- LuScTa2O8 [P2]: DFT-PBEsol electron effective mass 1.61 m_e